Calculated properties

With DFT (r2SCAN), we obtain for Ta3AgO8 (space group C2/c) a mass density of 8.65 g/cc and an energy relative to competing phases of 12 meV atom⁻¹. Calculations on RuMoAs2 (space group P21/m) with DFT (r2SCAN) yield a mass density of 9.09 g/cc, an energy relative to competing phases of 110 meV atom⁻¹, a cohesive energy (E_coh) of 4.66 eV per atom and a N(EF) of 0.64 per eV per atom. Calculations on Pd3LaB (space group Pm-3m) with DFT (r2SCAN) yield a mass density of 9.20 g/cc, an energy relative to competing phases of 174 meV atom⁻¹, a cohesive energy (E_coh) of 5.04 eV per atom and a N(EF) of 0.79 per eV per atom. With DFT-PBE, we obtain for fluorite-type Ga2Au a mass density of 9.33 g/cc, an energy relative to competing phases of -86 meV atom⁻¹, a cohesive energy (E_coh) of 3.01 eV per atom and a N(EF) of 0.33 per eV per atom.